[optB88-vdW//r²SCAN+rVV10] bare Ru(0001), reaction RuO4 → RuO4* (between the inhibitors) at a full inhibitor layer of butanoic acid (bound by nPrCOOH → C4H7O2* + ½ H2; 6.3 per nm²), less one molecule per cell,, 1.57 nm² cell (remark: not checked against measurements; the inhibitors move aside, over an unknown barrier; the top may be a constrained point on the way into the layer): E_TS relative to the separated reactants = -0.19 eV
[transition-state theory on r²SCAN+rVV10] ZnO(0001) (wurtzite, hydroxylated, bridging OH 5.6/nm²), reaction [C6H6N]* + MoO2Cl2 → Cl* + [C6H6N]MoO2Cl at a full inhibitor layer of aniline (bound by aniline + OH* → C6H6N* + H2O; 4.9 per nm²), supercell area 1.44 nm², p_gas = 10 Pa (remark: not checked against measurements; from a constrained structure, not a true saddle; the polar slab has an unscreened field; the top is only an upper limit; the top may be a constrained point on the way into the layer; with estimated vibrations): log10 of the prefactor of the reaction from the adsorbed state in s⁻¹ at 400 °C = 11.1
[r²SCAN+rVV10] bare TiN(100), tricarbonyl(trimethylenemethane)ruthenium adsorbed on a full inhibitor layer of phenylphosphonic acid (bound by PhPO3H2 → PC6H6O3* + ½ H2; 4.5 per nm²), less one molecule per cell,, 1.78 nm² cell (remark: not checked against measurements): E_ads of the molecule (negative = bound) = -0.60 eV
[rev-vdW-DF2//r²SCAN+rVV10] Ru(C6H6)(chd)-exposed amorphous TiO2 (4.1 OH·nm⁻²) carrying O-Ru(C6H6)(chd·H)* from reaction with O-H*, H2 adsorbed, surface cell area 1.46 nm² (remark: not checked against measurements; one patch of a glass that a learned potential made): E_ads of the molecule (negative = bound) = -0.09 eV
[transition-state theory on r²SCAN+rVV10] hydroxylated rutile SnO2(110), with 4.7 terminal OH and 4.7 bridging OH per nm², HfCl4 adsorbed, 1.29 nm² cell (remark: not checked against measurements; sensitive to the slab's thickness): Arrhenius activation energy of molecular desorption at 250 °C = 1.82 eV, log10 of the pre-exponential factor for molecular desorption in s⁻¹ at 250 °C = 16.8, log10(k_des/s⁻¹) for molecular desorption at 150 °C = -4.9, log10(k_des/s⁻¹) for molecular desorption at 250 °C = -0.7, log10(k_des/s⁻¹) for molecular desorption at 350 °C = 2.0, log10(k_des/s⁻¹) for molecular desorption at 450 °C = 4.0
[rev-vdW-DF2//r²SCAN+rVV10] a-SiO2 with an OH site density of 4.1 sites/nm², reaction [C8H18O3P]* + Ru(tmm)(CO)3 → [C8H18O3P]Ru(tmm)(CO)2* + CO (Ru(tmm)(CO)3 = tricarbonyl(trimethylenemethane)ruthenium) at a full inhibitor layer of octylphosphonic acid (bound by OctPO3H2 + OH* → PC8H18O3* + H2O; 4.1 per nm²), surface cell area 1.45 nm² (remark: not checked against measurements; from a constrained structure, not a true saddle; one patch of a glass that a learned potential made; the slab has a lower form): E_TS relative to the separated reactants = 4.00 eV, activation barrier from the adsorbed state = 4.50 eV
[RPBE//r²SCAN+rVV10] non-crystalline RuO2 skin on Ru(0001) carrying 3.8 OH groups per nm² (native oxide of ruthenium, modelled), reaction O-H* + MoO2Br2 → O-MoO2Br* + HBr, surface cell area 1.57 nm² (remark: not checked against measurements; its electronic state is in doubt; one patch of a glass that a learned potential made; the product isn't quite the equation's): energy change of reaction from isolated reactants to adsorbed products = 0.74 eV, ΔE_r for non-interacting reactants going to non-interacting products = 0.74 eV
[transition-state theory on rev-vdW-DF2//r²SCAN+rVV10] a-Si3N4 surface bearing 4.3 NH2 groups and 4.3 NH groups per nm², reaction N-H* + Ru(EtCp)2 → N-Ru(EtCp)* + EtCpH (Ru(EtCp)2 = bis(ethylcyclopentadienyl)ruthenium) at a full inhibitor layer of phenol (bound by phenol → C6H5O* + H*; 1.7 per nm²), supercell area 1.16 nm², p_gas = 10 Pa (remark: not checked against measurements; its edge-sharing tetrahedra may be unusually reactive; one patch of a glass that a learned potential made; the slab has a lower form; with estimated vibrations): log10(r_net / s⁻¹) per site at 150 °C, competing reactions neglected = -21.5, log10(r_net / s⁻¹) per site at 250 °C, competing reactions neglected = -17.7, log10(r_net / s⁻¹) per site at 350 °C, competing reactions neglected = -15.0
[transition-state theory on rev-vdW-DF2//r²SCAN+rVV10] hydroxylated m-ZrO2(-111), bridging OH coverage 4.5 nm⁻², reaction Zr(NMe2)4 → Zr(NMe2)3* + NMe2* (Zr(NMe2)4 = tetrakis(dimethylamido)zirconium) at a full inhibitor layer of aniline (bound by aniline + OH* → C6H6N* + H2O; 2.3 per nm²), less one molecule per cell,, supercell area 1.33 nm², p_gas = 10 Pa (remark: not checked against measurements; with estimated vibrations): log10 of the first-order rate constant for reaction of the adsorbed species, in s⁻¹, at 250 °C = 9.1
[transition-state theory on r²SCAN+rVV10] clean (110) surface of molybdenum, MoF6 adsorbed on a full inhibitor layer of bis(dimethylamino)dimethylsilane (bound by SiMe2(NMe2)2 → SiC6H17N2* + ½ H2; 2.0 per nm²), less one molecule per cell,, surface cell area 1.54 nm² (remark: not checked against measurements; with estimated vibrations): Arrhenius activation energy of molecular desorption at 400 °C = 4.94 eV, log10 of the pre-exponential factor for molecular desorption in s⁻¹ at 400 °C = 16.2, log10(k_des/s⁻¹) for molecular desorption at 250 °C = -31.4, log10(k_des/s⁻¹) for molecular desorption at 400 °C = -20.8, log10(k_des/s⁻¹) for molecular desorption at 550 °C = -14.1
[r²SCAN+rVV10] clean (100) surface of copper, MoCl5 adsorbed on a full inhibitor layer of aniline (bound by aniline → C6H6N* + ½ H2; 3.9 per nm²), less one molecule per cell,, surface cell area 1.01 nm² (remark: not checked against measurements; the inhibitors move aside, over an unknown barrier): E_ads of the molecule (negative = bound) = -3.80 eV
[r²SCAN+rVV10] clean (110) surface of tungsten, dichlorobis(cyclopentadienyl)hafnium adsorbed on a full inhibitor layer of aniline (bound by aniline → C6H6N* + ½ H2; 2.7 per nm²), less one molecule per cell,, surface cell area 1.48 nm² (remark: not checked against measurements): E_ads of the molecule (negative = bound) = -1.52 eV
[r²SCAN+rVV10] Si(110), with one H on each top Si atom, reaction Si-H* + Si3H8 → Si-SiH2(SiH3)* + SiH4, 1.25 nm² cell (remark: not checked against measurements): energy change of reaction from isolated reactants to adsorbed products = -0.40 eV, ΔE_r for non-interacting reactants going to non-interacting products = -0.24 eV, desorption energy E_des of the gas-phase product = 0.16 eV
[transition-state theory on HSE06-D3(BJ)//r²SCAN+rVV10] hydroxylated h-La2O3(0001) with 10.0 OH nm⁻², reaction Ru(tmm)(CO)3 → Ru(tmm)(CO)2* + CO (Ru(tmm)(CO)3 = tricarbonyl(trimethylenemethane)ruthenium) at a full inhibitor layer of aniline (bound by aniline + OH* → C6H6N* + H2O; 3.3 per nm²), supercell area 1.20 nm², p_gas = 10 Pa (remark: not checked against measurements; from a constrained structure, not a true saddle; the final products' energy is unknown; the slab has a lower form; the surface has many forms, and lower ones may exist; with estimated vibrations): log10(r_net / s⁻¹) per site at 150 °C, competing reactions neglected = -38.1, log10(r_net / s⁻¹) per site at 250 °C, competing reactions neglected = -31.1, log10(r_net / s⁻¹) per site at 350 °C, competing reactions neglected = -26.3
[transition-state theory on ωB97M-V//r²SCAN+rVV10] H/Ge(100)-(2×1) at one H per dimer atom, tricarbonyl(trimethylenemethane)ruthenium adsorbed, surface cell area 1.28 nm² (remark: not checked against measurements): log10(k_des/s⁻¹) for molecular desorption at 150 °C = 11.9, log10(k_des/s⁻¹) for molecular desorption at 250 °C = 12.9
[r²SCAN+rVV10] a-Al2O3 with an OH site density of 7.2 sites/nm², reaction O-H* + MoCl5 → O-MoCl4* + HCl at a full inhibitor layer of phenylphosphonic acid (bound by PhPO3H2 + OH* → PC6H6O3* + H2O; 3.6 per nm²), surface cell area 1.11 nm² (remark: not checked against measurements; one patch of a glass that a learned potential made; other bonds change too; the slab has a lower form): energy change of reaction from isolated reactants to adsorbed products = 1.67 eV, ΔE_r for non-interacting reactants going to non-interacting products = 1.84 eV